Calculated properties

1. 4H-SiC (P63mc), Mo on Si's site, 4H polytype, quasi-cubic (k) Si site, neutral, 2 unpaired electrons, 1e20 defects/cm³, averaged over directions: HSE06 (partly with r2SCAN force constants) + T-matrix and Boltzmann transport (remark: the same calculation in r2SCAN missed its lab check; leaves out scattering by the defect's spin or reorientation; from a small supercell, whose images affect the defect strongly) phonon thermal conductivity at 200 K 267 W/mK, phonon thermal conductivity at 400 K 135 W/mK, phonon thermal conductivity at 600 K 94.7 W/mK